Simulation summary

Ir(111), with a quarter layer of O in fcc hollows (2×2), C atom (bonded to 3 H and N; C-N 1.38 Å) of intact adsorbed SiMe3(NMe2), coverage 0.98 per nm²; r2SCAN ΔSCF on r2SCAN+rVV10 geometries (remark: not checked against measurements; at best metastable, as a reacted form is lower); shift in carbon 1s binding energy, after adding the work function of the surface without adsorbate, from that of C bonded to 3 H and one N in N,N-dimethyltrimethylsilylamine vapour: -0.74 eV; initial-state C 1s binding-energy shift vs. C bound to 3 H and N in gas-phase (dimethylamino)trimethylsilane, after adding the adsorbate-free substrate's work function: 2.50 eV; electronic relaxation component of the C 1s core-electron binding energy (CEBE) shift from C coordinated by 3 H and one N in gas-phase N,N-dimethyltrimethylsilylamine, corrected by adding the adsorbate-free substrate's work function: -3.24 eV
hydroxylated monoclinic HfO2(-111) surface (2.3 terminal OH/nm², 2.3 bridging OH/nm²), C atom (in C2H5S; bonded to 3 H and C) of the adsorbed product of the step OH* + EtSH → SEt* + H2O, surface concentration Γ = 0.76 nm⁻²; r2SCAN ΔSCF on r2SCAN+rVV10 geometries (remark: not checked against measurements; the product may have lower forms); C 1s ΔBE vs. C bonded to 3 H and C in EtSH gas: -1.24 eV; initial-state part of the C 1s shift (relative to C bonded to 3 H and C in gaseous EtSH): 0.11 eV; final-state (screening) part of the C 1s shift (relative to C bonded to 3 H and C in gaseous EtSH): -1.35 eV
clean Co(0001) surface, C atom (bonded to H and 2 C, and to Co of the surface; C-C 1.43 to 1.44 Å, C-surface Co 2.39 Å) of intact adsorbed aniline, surface concentration Γ = 1.19 nm⁻²; RPBE ΔSCF on r2SCAN+rVV10 geometries (remark: not checked against measurements); C 1s binding energy plus the adsorbate-free surface's work function, relative to the binding energy of C bonded to H and 2 C in aniline vapor with heavy neighbors 1.39 and 1.39 Å away: -0.43 eV
dimerized Si(100) (2×1) fully covered by OH/H pairs, one per dimer, with the OH groups in line along one side of the row, C atom (in C4F5; bonded to 2 C, and to Si of the surface) of reacted hexafluorobutadiene (split into C4F5 (on Si) and F (on Si)), surface concentration Γ = 0.85 nm⁻²; HSE06 ΔSCF on r2SCAN+rVV10 geometries (remark: not checked against measurements; other products may be lower); core-level C 1s binding-energy shift (relative to C bonded to 2 C and F in gaseous C4F6): -4.83 eV
SiO2(101) (α-cristobalite, single SiOH: 4.9 nm⁻²), C atom (in C3H7Cl2HfO; bonded to 3 H and C; one of 2 alike) of the adsorbed product of the step O-HfCl3* + iPrOH → O-HfCl2(OiPr)* + HCl (earlier: HfCl4 binds at O-H and loses Cl as HCl), surface concentration Γ = 0.61 nm⁻²; PBEsol ΔSCF on r2SCAN+rVV10 geometries (remark: not checked against measurements; the product may have lower forms); core-level C 1s binding-energy shift (relative to C bonded to 3 H and C in gaseous iPrOH): -0.59 eV
clean Mo(110) surface, C atom (in C6H6N; bonded to H and 2 C, and to 2 Mo of the surface; one of 2 alike) of the adsorbed product of the step aniline → NHPh* + H* (aniline dissociates at a bond to H), surface concentration Γ = 0.89 nm⁻²; RPBE ΔSCF on r2SCAN+rVV10 geometries (remark: not checked against measurements; the product may have lower forms); C 1s binding energy plus the adsorbate-free surface's work function, relative to the binding energy of C bonded to H and 2 C in aniline vapor with heavy neighbors 1.39 and 1.40 Å away: -0.75 eV
bare Pnma-NiSi(010) (shortest cell edge along b), C atom (bonded to O and Co; one of 2 alike) of intact adsorbed Co(CO)3(NO), surface concentration Γ = 0.89 nm⁻²; PBEsol ΔSCF on r2SCAN+rVV10 geometries (remark: not checked against measurements; the thin slab distorts; the surface is metastable, as it has a lower form; partly dissociated, with a bond stretched by over 18%; a bond of the surface opens); carbon 1s binding energy plus the work function of the adsorbate-free surface, relative to the 1s binding energy of carbon bonded to oxygen and cobalt in Co(CO)3(NO) vapor: -2.71 eV
clean W(110) surface, C atom (in C8H13Pt; bonded to H and 2 C) of reacted Pt(MeCp)Me3 (split into C8H13Pt (on W) and CH3 (on W)), surface concentration Γ = 0.88 nm⁻²; PBEsol ΔSCF on r2SCAN+rVV10 geometries (remark: not checked against measurements; other products may be lower); core-level C 1s binding-energy shift (relative to C bonded to H, 2 C and Pt in gaseous Pt(MeCp)Me3, 1.41, 1.43 and 2.33 Å from its heavy neighbours, after adding the adsorbate-free surface's work function): -1.67 eV
bare Rh(111), C atom (bonded to 3 H and Si; one of 3 alike) of intact adsorbed SiMe3(NMe2), coverage 1.01 per nm²; r2SCAN ΔSCF on r2SCAN+rVV10 geometries (remark: not checked against measurements); shift in carbon 1s binding energy, after adding the work function of the surface without adsorbate, from that of C bonded to 3 H and one Si in N,N-dimethyltrimethylsilylamine vapour: -0.56 eV; initial-state C 1s binding-energy shift vs. C bound to 3 H and Si in gas-phase (dimethylamino)trimethylsilane, after adding the adsorbate-free substrate's work function: 1.64 eV; electronic relaxation component of the C 1s core-electron binding energy (CEBE) shift from C coordinated by 3 H and one Si in gas-phase N,N-dimethyltrimethylsilylamine, corrected by adding the adsorbate-free substrate's work function: -2.20 eV
β-Si3N4 in P63/m, C on Si's site next to O on N's site, charge +1, on the N site with 3 Si at 1.73 Å, atom: C with 3 N at 1.38 to 1.40 Å, part of the defect; PBEsol ΔSCF on r2SCAN geometries (remark: such values missed their lab check; less sure, as charge may have moved towards the hole); C 1s BE shift referenced to the carbon-on-silicon defect with charge 0: -0.21 eV
bare w-ZnO(10-10), C atom (in C9H24HfN3; bonded to 3 H and C; one of 3 alike) of the adsorbed product of the step Hf(NEtMe)4 → Hf(NEtMe)3* + NEtMe*, surface concentration Γ = 0.75 nm⁻²; r2SCAN ΔSCF on r2SCAN+rVV10 geometries (remark: not checked against measurements; the product may have lower forms); C 1s core-level shift vs. C bound to 3 H and another C in gas-phase TEMAH: -0.02 eV; initial-state part of the C 1s shift (relative to C bonded to 3 H and C in gaseous Hf(NEtMe)4): 0.98 eV; final-state (screening) part of the C 1s shift (relative to C bonded to 3 H and C in gaseous Hf(NEtMe)4): -1.00 eV
hydroxylated α-Al2O3(0001), with 15.3 bridging OH per nm², C atom (in C4H10Ga; bonded to 3 H and C; one of 2 alike) of the adsorbed product of the step O-H* + GaEt3 → O-GaEt2* + C2H6, coverage 0.73 per nm²; PBEsol ΔSCF on r2SCAN+rVV10 geometries (remark: not checked against measurements; the product may have lower forms); C 1s binding energy shift relative to C bonded to 3 H and C in gas-phase GaEt3: -1.60 eV
Ru(0001) with 1 ML of H in fcc sites, C atom (in C4H9O; bonded to 2 H, O and C) of reacted butanal (turned into C4H9O (with H from the slab, on Ru)), surface concentration Γ = 0.99 nm⁻²; r2SCAN ΔSCF on r2SCAN+rVV10 geometries (remark: not checked against measurements; other products may be lower); core-level C 1s binding-energy shift (relative to C bonded to H, O and C in gaseous butanal, after adding the adsorbate-free surface's work function): -2.77 eV; initial-state part of the C 1s shift (relative to C bonded to H, O and C in gaseous butanal, after adding the adsorbate-free surface's work function): -0.09 eV; final-state (screening) part of the C 1s shift (relative to C bonded to H, O and C in gaseous butanal, after adding the adsorbate-free surface's work function): -2.68 eV
C in Fd-3m, S on C's site, charge 0, atom: C with 3 C at 1.51 to 1.55 Å and 1 S at 1.74 Å, 1.7 Å from the defect; HSE06 ΔSCF on r2SCAN geometries (remark: such values missed their lab check); C 1s BE shift vs. pristine crystal: 0.32 eV
bare Ge(100), with buckled dimers (p(2×2)), C atom (in C2H6In; bonded to 3 H and In; one of 2 alike) of reacted InMe3 (split into C2H6In (on Ge) and CH3 (on Ge)), coverage 0.78 per nm²; r2SCAN ΔSCF on r2SCAN+rVV10 geometries (remark: not checked against measurements; other products may be lower); shift in carbon 1s binding energy from that of carbon bonded to 3 H and In in trimethylindium vapour: -0.88 eV; initial-state part of the C 1s shift (relative to C bonded to 3 H and In in gaseous InMe3): 0.90 eV; final-state (screening) part of the C 1s shift (relative to C bonded to 3 H and In in gaseous InMe3): -1.78 eV
bare AlN(10-10), C atom (bonded to 3 H and Al) of intact adsorbed AlMe2Cl, coverage 1.08 per nm²; HSE06 ΔSCF on r2SCAN+rVV10 geometries (remark: not checked against measurements; at best metastable, as a reacted form is lower); C 1s BE shift from the vapor-phase Me2AlCl value for C with bonds to 3 H and Al: -1.18 eV
bare RuAl (110) substrate, C atom (bonded to H, 2 C and Mg; one of 4 alike) of intact adsorbed MgCp2, surface concentration Γ = 1.00 nm⁻²; PBEsol ΔSCF on r2SCAN+rVV10 geometries (remark: not checked against measurements; partly dissociated, with a bond stretched by over 18%; at best metastable, as a reacted form is lower); core-level C 1s binding-energy shift (relative to C bonded to H, 2 C and Mg in gaseous MgCp2, after adding the adsorbate-free surface's work function): -1.12 eV
amorphous InGaZnO4 with 6.9 OH per nm², C atom (in CO; bonded to O, and to O and In of the surface) of reacted CO (turned into CHO2 (with OH from the slab, on In and Zn)), coverage 0.86 per nm²; r2SCAN ΔSCF on r2SCAN+rVV10 geometries (remark: not checked against measurements; one small patch, and a learned potential made the glass; the surface is metastable, as it has a lower form; other products may be lower; less sure, as electrons probably drifted into a level that the hole pulls down); C 1s core-electron binding energy shift (ΔCEBE) relative to C bound to O in an isolated CO molecule: -3.54 eV; screening term in ΔEB(C 1s) relative to O-bound C in CO(g): -4.26 eV
bare C54-TiSi2(001), C atom (in C4F3; bonded to F and 2 C) of reacted hexafluorobutadiene (split into C4F3 (on Si and Ti) and 3 × F (on Ti)), coverage 0.64 per nm²; PBEsol ΔSCF on r2SCAN+rVV10 geometries (remark: not checked against measurements; the thin slab distorts; the surface is metastable, as it has a lower form; other products may be lower); core-level C 1s binding-energy shift (relative to C bonded to 2 C and F in gaseous C4F6, after adding the adsorbate-free surface's work function): -4.09 eV
bare TiN (100) substrate, C atom (bonded to 3 H and C; one of 2 alike) of intact adsorbed acetone, surface concentration Γ = 0.86 nm⁻²; RPBE ΔSCF on r2SCAN+rVV10 geometries (remark: not checked against measurements; the hole is probably overscreened in this small cell); core-level C 1s binding-energy shift (relative to C bonded to 3 H and C in gaseous acetone, after adding the adsorbate-free surface's work function): -3.54 eV
Si0.5Ge0.5(100)-(2×1), with one H on each dimer atom, C atom (in C3H7O; bonded to 3 H and C; one of 2 alike) of reacted acetone (turned into C3H7O (with H from the slab, on Si)), coverage 0.82 per nm²; r2SCAN ΔSCF on r2SCAN+rVV10 geometries (remark: not checked against measurements; one random arrangement of the alloy; other products may be lower); core-level C 1s binding-energy shift (relative to C bonded to 3 H and C in gaseous acetone): -1.75 eV; initial-state part of the C 1s shift (relative to C bonded to 3 H and C in gaseous acetone): -0.23 eV; final-state (screening) part of the C 1s shift (relative to C bonded to 3 H and C in gaseous acetone): -1.52 eV